tetragonal Na$_{4}$O$_{5}$Te (I4, No. 79), +0.5% equibiaxial strain in (110) by HLE16 -> electron effective mass 0.97 m_0
Ge2N2O (Cmc21) by mBJ -> electron effective mass 0.39 m_0
trigonal GeMgO$_{6}$Zn$_{4}$ (P3, No. 143), lattice fixed to that of MgCdZn$_{4}$O$_{6}$ by DFT-PBEsol (remark: doubtful: a control may not isolate what it is meant to, or may not be quite as described) -> electron effective mass 0.94 m_0
monoclinic Al$_{2}$INaS$_{3}$ (Cm, No. 8), lattice fixed to that of AgAl$_{2}$S$_{3}$I by DFT-r2SCAN (remark: doubtful) -> electron effective mass 0.42 m_0
GaSF (P3m1), at 2 GPa by rVV10 -> electron effective mass 0.26 m_0
pyrochlore indium disilicate by GLLB-SC -> electron effective mass 0.35 m_0
triclinic C$_{14}$H$_{12}$O$_{8}$S$_{4}$ (P$\bar{1}$, No. 2), +1% strain along [001], no Poisson relaxation by r²SCAN+D4 -> electron effective mass 3.19 m_0
rhombohedral cadmium hafnate (CdHfO$_{3}$) (R$\bar{3}$, No. 148) by DFT-PBEsol -> electron effective mass 0.40 m_0
monoclinic Al$_{2}$As$_{8}$Ga$_{5}$In (C2, No. 5), at 1.5 GPa by DFT-PBEsol -> electron effective mass 0.06 m_0
tetragonal Ca$_{2}$O$_{6}$TiZr (P4/mmm, No. 123) by TASK (remark: doubtful) -> electron effective mass 0.77 m_0
cubic C$_{4}$H$_{6}$AuF$_{6}$N$_{2}$P (Pa$\bar{3}$, No. 205), +2% [110] uniaxial strain by HLE16 (remark: doubtful: the cells may differ in a second way, such as a distortion that only some of them made, so their differences needn't come from the stated change) -> electron effective mass 3.69 m_0
tetragonal BaCaMnO$_{4}$ (I4mm, No. 107), +1.5% [001] uniaxial strain by DFT-r2SCAN (remark: doubtful) -> electron effective mass 0.41 m_0
monoclinic BrClIn$_{2}$Te$_{2}$ (Cm, No. 8) by vdW-DF-cx -> electron effective mass 0.38 m_0
monoclinic Cd$_{2}$InNaS$_{4}$ (Cm, No. 8) by DFT-r2SCAN -> electron effective mass 0.21 m_0
trigonal AlCu$_{2}$GaO$_{4}$ (P$\bar{3}$m1, No. 164), -0.8% equibiaxial strain in (0001) by revTPSS -> electron effective mass 0.53 m_0
trigonal Hf$_{2}$S$_{6}$Se$_{4}$Sn$_{3}$ (P3m1, No. 156), at 2 GPa by SCAN+rVV10 -> electron effective mass 0.52 m_0
tetragonal BiCa$_{2}$SbSeSr$_{2}$ (I4mm, No. 107) by DFT-r2SCAN -> electron effective mass 0.29 m_0
cubic Cd$_{4}$SeTe$_{3}$ (P$\bar{4}$3m, No. 215) by DFT-PBEsol -> electron effective mass 0.05 m_0
tetragonal BCuHgS$_{4}$Zn (I$\bar{4}$, No. 82) by DFT-r2SCAN -> electron effective mass 0.20 m_0
monoclinic AlCuSe$_{3}$Zn (Cm, No. 8) by SG4 -> electron effective mass 0.10 m_0
NaNbO3 (P4mm), +3.6% shear strain between [001] and [110] by DFT-PBEsol -> electron effective mass 0.48 m_0
tetragonal Cl$_{10}$KLiSn$_{4}$ (I422, No. 97), at 3 GPa by DFT-r2SCAN (remark: doubtful) -> electron effective mass 0.50 m_0
triclinic CuMnO$_{2}$ (P$\bar{1}$, No. 2), +2% strain along [100], no Poisson relaxation by DFT-r2SCAN -> electron effective mass 1.04 m_0
2H-molybdenum ditelluride, (11$\bar{2}$0) plane strained biaxially by +1.5%, remaining dimensions unchanged by HISS (remark: doubtful) -> electron effective mass 0.51 m_0